Simulation summary

compound & case & theory & remark & transition level above valence band of amorphous InGa3Zn2O8 (+2/+1) [eV] & transition level above valence band of amorphous InGa3Zn2O8 (+2/0) [eV] \\
\hline
a-HfO$_2$/a-InGa$_3$Zn$_2$O$_8$ interface with a nearby oxygen vacancy & 3-coordinated site (all Hf) in amorphous HfO$_2$, 1.0 Å away from interface 1 & TASK & one site in one model; one charge is only metastable; includes a wider rearrangement of the stack; a lower structure may be missing; the same calculation in HSE06 missed its lab check & 3.86 & 3.67 \\
a-Al$_2$O$_3$/a-InGa$_3$Zn$_2$O$_8$ interface with a nearby oxygen vacancy & 3-coordinated site (all Al) in amorphous Al$_2$O$_3$, 4.0 Å away from interface 2 & r2SCAN meta-GGA & one site in one model; one charge is only metastable; the defect moves or rebonds away from this site; a lower structure may be missing; the same calculation in HSE06 missed its lab check & 4.67 & 3.35 \\